First-principles data

Task: estimate the r2SCAN result for NaSnBi in P6_3mc, hexagonal.
Answer: near-Fermi-level density of states (DOS, window half-width ≈ 0.2 eV) 0.082 states/eV per atom